Computed values

Be/Zr co-doped rocksalt AlN with 4.17% Be and 4.17% Zr on the cation sites (fully relaxed, single Al44Be2Zr2N48 SQS) was studied in LDA (remark: not checked against measurements), where its lattice constant a equals 4.042 Å.
a bilayer of BiTeCl (Te-Bi-Cl from the bottom) on BiTeCl (Cl-Bi-Te from the bottom) midway between AcB CaB and AcB AbC stacking (stacking notation starts at the bottom, capitals mark anions) was studied in optB86b-vdW (remark: not checked against measurements; sensitive to the choice of valence shells), where its energy relative to AcB CaB stacking equals 25.06 meV per unit cell and its interlayer spacing between the facing atomic planes equals 3.325 Å.
Within B3LYP-D4/C-PCM, the first intermediate in the aqueous cleavage of the Si-O bond of SiF-O at a bridgehead of the cage Si(OSiH2O)3SiH (a cluster model of SiO2) by HF (3 further explicit waters, etchant at 1 mol/L, associative path; at this point: adduct) is found to have a Si-O distance (bond to the leaving group) of 1.663 Å.
Within r²SCAN+rVV10, the ligand transfer F* + AlCl(CH3)2 → Cl* + AlF(CH3)2, which hands Cl to a top Sn atom (originally bonded to 6 F) on (001)-oriented SnF4 surface (surface area of 1.65 nm² per cell) is found to have a zero-point correction to the activation barrier (from the adsorbed state) of -0.01 eV, a zero-point correction to the transition-state energy (relative to the separated reactants) of 0.06 eV, a zero-point correction to the adsorption energy before reaction of 0.07 eV and a zero-point correction to the reaction energy (from the separated reactants to the separated products) of 0.00 eV.